Simulation summary

DFT-PBEsol predicts that the band of the Si-O stretch of O bonded to Hf and Si (mixed with the Hf-O stretch of O bonded to Hf and Si; one mode per cell) at the reacting site after the step O-H* + HfBr4 → O-HfBr3* + HBr on α-cristobalite SiO2(101) surface with 4.9 single silanol groups per nm² (1.6 nm² surface cell) (remark: not checked against measurements; the product may have lower forms) has an IR intensity per cell with the field normal to the surface of 380 km/mol. DFT-PBEsol gives the band of the bend of OH bonded to two Al and Mo (mixed with the bend of OH bonded to two Al; the highest in wavenumber of 4 such; one mode per cell) at the reacting site after the step O-H* + MoOCl4 → O-MoOCl3* + HCl on hydroxylated α-Al2O3(0001), with 15.3 bridging OH per nm² (1.4 nm² cell) (remark: not checked against measurements; the product may have lower forms; rough, from few k-points) an IR intensity per cell summed over both in-plane directions of 470 km/mol. rev-vdW-DF2 predicts that the band of the O-H stretch of OH bonded to Si (2 modes per cell) at the reacting site before the step O-H* + Hf(NEtMe)4 → O-Hf(NEtMe)3* + HNEtMe on OH/H-terminated Si(100)-(2×1) (one of each per dimer, all OH on the same side of the dimer row) (1.2 nm² surface cell) (remark: not checked against measurements) has an IR intensity per cell with the field normal to the surface of 35 km/mol. DFT-PBEsol gives the band of the C-C stretch of CH bonded to two C and Hf (mixed with the skeletal bend at Hf bonded to five C and three N; the lower in wavenumber of 2 such; one mode per cell) at the reacting site after the step N-H* + HfCp(NMe2)3 → N-Hf(C5H5)(NMe2)2* + HNMe2 on β-Si3N4(0001) surface terminated with 6.0 NH2 and 6.0 NH per nm² (1.5 nm² surface cell) (remark: not checked against measurements; the product may have lower forms) an IR intensity per cell with the field normal to the surface of 0.5 km/mol. DFT-PBEsol gives the band of the bend of GeH bonded to three Ge (2 modes per cell) at the reacting site before the step AsH3(g) → AsH2* + H* (at two bonded surface atoms (bare Ge and bare Ge)) on otherwise hydrogen-terminated Ge(110) surface (1.4 nm² surface cell) (remark: not checked against measurements) an IR intensity per cell with the field normal to the surface of 1.2 km/mol. r2SCAN+rVV10 predicts that the band of the bend of OH bonded to two Hf (the 2nd highest in wavenumber of 5 such; one mode per cell) at the reacting site before the step O-H* + O-HfCl3* → (O)2HfCl2* + HCl (earlier: HfCl4 binds at O-H and loses Cl as HCl) on OH-covered monoclinic HfO2(-111) (2.3 terminal OH nm⁻², 2.3 bridging OH nm⁻²) (1.3 nm² surface cell) (remark: not checked against measurements) has an IR intensity per cell with the field normal to the surface of 18 km/mol.